DFT results

Compound; Space group; System; Theory; Result
Mg7Hg8TcSe8S8; R3m; -; DFT (r2SCAN); magnetic moment per atom 0.0 μB per atom
Sc2WO6; P2/c; -; r2SCAN+U; magnetic moment per atom 0.0 μB per atom
mercury(II) molybdate (111) surface; C2/c; on: cation; r2SCAN+U; "cation-site H2O adsorption energy -0.72 eV; cation-site NH3 adsorption energy -0.85 eV; relative energy of adsorption ΔEad(H2O) − ΔEad(NH3) at a surface metal or metalloid ion 0.13 eV"
LuHf2O4N; Cmcm; -; hybrid DFT (HSE06); calculated band gap 5.2 eV